Compound  Space group  Theory  Remark  Result
CdZn3O4  #156  r²SCAN with spin–orbit coupling  The undoped crystal's own electrons and holes change the coefficient by 10 μV/K or more up to 10¹⁸ per cm³ at 600 K and up to 10¹⁹ at 900 K, and the second set's often at heavier doping and lower temperature too. Those values, of which some even have their sign reversed, hang on the gap, and on giving electrons and holes the same relaxation time. r2SCAN usually makes a gap too narrow. HSE06 gives these bands a gap of 1.70 eV  undoped carriers of each sign (300 K) 2.1e+14 per cm³
orthorhombic BaCu2S2  -  r²SCAN with spin–orbit coupling  -  undoped carriers of each sign (600 K) 3.1e+14 per cm³
SrYAgTe2S  #63  HSE06 with spin–orbit coupling  -  undoped carriers of each sign (600 K) 5e+13 per cm³
Cd4OS3  #31  HSE06 with spin–orbit coupling  -  undoped carriers of each sign (900 K) 7.1e+14 per cm³
Sr2Zn2O2TeS  #156  HSE06 with spin–orbit coupling  -  undoped carriers of each sign (600 K) 7.8e+13 per cm³
BaSr4Te5  #139  HSE06 with spin–orbit coupling  -  undoped carriers of each sign (900 K) 1.8e+14 per cm³
LaBiS3  #11  HSE06 with spin–orbit coupling  -  undoped carriers of each sign (600 K) 2.2e+14 per cm³
half-Heusler FeTiTe  -  HSE06 with spin–orbit coupling  -  undoped carriers of each sign (900 K) 5.1e+15 per cm³
LaBi3S6  #11  HSE06 with spin–orbit coupling  -  undoped carriers of each sign (600 K) 4.5e+14 per cm³
Pb2O3  Cmcm  r²SCAN with spin–orbit coupling  The undoped crystal's own electrons and holes change the coefficient by 10 μV/K or more up to 10¹⁸ per cm³ at 900 K, and the second set's often at heavier doping and lower temperature too. Those values hang on the gap, and on giving electrons and holes the same relaxation time. r2SCAN usually makes a gap too narrow. HSE06 gives these bands a gap of 1.86 eV  undoped carriers of each sign (600 K) 6.5e+14 per cm³
löllingite (FeAs2)  -  HSE06 with spin–orbit coupling  -  undoped carriers of each sign (600 K) 4.8e+14 per cm³
Ba2Sc2O5  #123  r²SCAN with spin–orbit coupling  -  undoped carriers of each sign (900 K) 1.1e+15 per cm³
Al2CO  #166  r²SCAN with spin–orbit coupling  The undoped crystal's own electrons and holes change the coefficient by 10 μV/K or more up to 10¹⁸ per cm³ at 900 K, and the second set's often at heavier doping and lower temperature too. Those values hang on the gap, and on giving electrons and holes the same relaxation time. r2SCAN usually makes a gap too narrow. HSE06 gives these bands a gap of 1.76 eV  undoped carriers of each sign (600 K) 5.2e+14 per cm³
CdZn4S5  #156  r²SCAN with spin–orbit coupling  -  undoped carriers of each sign (900 K) 1.8e+14 per cm³
CaMgTe2  R-3m  HSE06 with spin–orbit coupling  -  undoped carriers of each sign (900 K) 1.3e+14 per cm³
SrYCuTe3  #63  r²SCAN with spin–orbit coupling  The undoped crystal's own electrons and holes change the coefficient by 10 μV/K or more up to 10¹⁹ per cm³ at 900 K, and the second set's often at heavier doping and lower temperature too. Those values hang on the gap, and on giving electrons and holes the same relaxation time. r2SCAN usually makes a gap too narrow. HSE06 gives these bands a gap of 0.97 eV  undoped carriers of each sign (300 K) 3e+13 per cm³